With rev-vdW-DF2, we obtain for the reaction SiHN(CH2CH(CH3)(O))(CH3)2* → dmap* + SiH* on Ni(111) (dmap: 1-dimethylamino-2-propoxide) (remark: not checked against measurements) a ΔE_rxn (species adsorbed separately) of -0.40 eV.